DFT results

Task: estimate the DFT-PBE result for Ag₂MnO₆Te (P2₁/c).
Answer: net moment 0.00 μB/atom

Q: What does r²SCAN+rVV10 give for CaGaSn (P3m1)?
A: The net moment is 0.00 μB/atom.

Task: estimate the rev-vdW-DF2 result for 4H-S₂Sn.
Answer: net moment 0.00 μB/atom

Q: What does DFT-r2SCAN give for O₇P₂Zr (Pnnm)?
A: The net moment is 0.00 μB/atom.

Q: What does DFT-r2SCAN give for normal spinel In₂MgS₄?
A: The net moment is 0.00 μB/atom.

Task: estimate the DFT-PBE result for AuK₃O (Pm3̄m).
Answer: net moment 0.00 μB/atom

Task: estimate the DFT-PBE result for Cr₂F₂GeO₄ (P4₂/mnm).
Answer: net moment 0.00 μB/atom

Q: What does DFT-r2SCAN give for Sc4PtBi2 (I4/mcm)?
A: The net moment is 0.00 μB/atom.

Task: estimate the DFT-r2SCAN result for K3Mo4O13 (I4/mmm).
Answer: net moment 0.00 μB/atom

Q: What does DFT-r2SCAN give for CrH₄Rb₂ (P4/mmm)?
A: The net moment is 0.00 μB/atom.

Q: What does DFT-r2SCAN give for CuIMnSe (I2₁2₁2₁)?
A: The net moment is 0.00 μB/atom.

Q: What does DFT-PBE give for MnF4 (I4/mmm)?
A: The net moment is 0.60 μB/atom.

Task: estimate the r²SCAN+D4 result for ClH₃I₄P₂ (P1).
Answer: net moment 0.00 μB/atom

Task: estimate the DFT-r2SCAN result for K4PdSn4 (C2/c).
Answer: net moment 0.00 μB/atom

Q: What does DFT-r2SCAN give for Cu₃LiSi (Fm3̄m)?
A: The net moment is 0.00 μB/atom.

Q: What does DFT-PBE give for ZrNbCH (P3̄m1)?
A: The net moment is 0.00 μB/atom.

Task: estimate the r²SCAN+U result for CuO₅Sr₂Ti (P4mm).
Answer: net moment 0.00 μB/atom

Task: estimate the DFT-r2SCAN result for Ca₂LuO₆Ru (Pna2₁).
Answer: net moment 0.00 μB/atom

Q: What does r²SCAN+U give for Mo₂O₆Ta (P4₂nm)?
A: The net moment is 0.00 μB/atom.

Q: What does DFT-r2SCAN give for CdNi₄Sc (F4̄3m)?
A: The net moment is 0.00 μB/atom.

Task: estimate the DFT-r2SCAN result for GeLi₂O₃ (P2₁/c).
Answer: net moment 0.00 μB/atom

Q: What does r²SCAN+U give for F₆FeMnNa (P321)?
A: The net moment is 0.00 μB/atom.

Task: estimate the r²SCAN+rVV10 result for C₃P₂S₃Ta₉ (P3m1).
Answer: net moment 0.00 μB/atom

Q: What does DFT-r2SCAN give for Ga₅HfRh (P4/mmm)?
A: The net moment is 0.00 μB/atom.